DFT-r2SCAN run on hexagonal Ga3Hf3NiRh2(10-10) in P-62m, 12.3 Å film finished: specific surface energy = 2.2 J/m²
AM05 run on rhombohedral CRhTi2(11-20) in R-3m, 4.4 Å film (remark: doubtful: it includes the strain energy of another functional's geometry) finished: specific surface energy = 2.8 J/m²
DFT-HSE06 run on Pd2Ge3 in Pnma, (001) surface, 12.6 Å film (remark: doubtful: it includes the strain energy of another functional's geometry) finished: specific surface energy = 1.1 J/m²
HISS run on orthorhombic ScZr7(1 0 0) in Immm, 7.8 Å film (remark: doubtful: it includes the strain energy of another functional's geometry) finished: specific surface energy = 2.0 J/m²